Calculated properties

Q: What does PBEsol ΔSCF on r2SCAN+rVV10 geometries give for a surface Ru atom (bonded to H and 9 Ru, and to C of the adsorbate; level with the adsorbate-free surface's top heavy atom) beside intact adsorbed Mo(NtBu)2(NMe2)2 on clean (0001) surface of ruthenium (at a coverage of 0.63/nm²) (remark: its lab check passed, but had no case like this; partly dissociated, with a bond stretched by over 18%)?
A: The BE(Ru 3d5/2) relative to the Fermi edge with single-line experimental calibration is 279.70 eV and the XPS chemical shift of Ru 3d5/2 from the substrate component is -0.29 eV.